Calculated properties

PBE run on ZrTiO₄ [Cmmm], +1.6% biaxial strain in the (100) plane finished: longest Ti–X distance (X = first-shell neighbor) = 2.041 Å, strain along the (100) plane normal = -0.742 %
PBE run on C54 TiSi₂ [Fddd], -3% biaxial strain in the (010) plane finished: longest Ti–X distance (X = first-shell neighbor) = 2.796 Å, strain along the (010) plane normal = 0.541 %
PBE run on ZrTiGeSi3 [C2], -2% biaxial strain in the (001) plane finished: longest Ti–X distance (X = first-shell neighbor) = 3.315 Å, strain along the (001) plane normal = 0.648 %
PBEsol run on Ti₁₀Ge₅Si [Amm2] finished: longest Ti–X distance (X = first-shell neighbor) = 3.273 Å
r2SCAN run on TiMoVN₃ [Imm2] finished: longest Ti–X distance (X = first-shell neighbor) = 2.109 Å
PBE run on HfTi₃O₈ [Cm], -0.75% biaxial strain in the (001) plane finished: longest Ti–X distance (X = first-shell neighbor) = 1.997 Å, strain along the (001) plane normal = 0.915 %
r2SCAN run on Ti3Al5 [Pmmm], +1.5% biaxial strain in the (001) plane finished: longest Ti–X distance (X = first-shell neighbor) = 2.937 Å, strain along the (001) plane normal = -1.022 %
PBE run on Ba₂ZrTiO₆ [Pmm2], -0.5% biaxial strain in the (010) plane finished: longest Ti–X distance (X = first-shell neighbor) = 2.066 Å, strain along the (010) plane normal = 0.317 %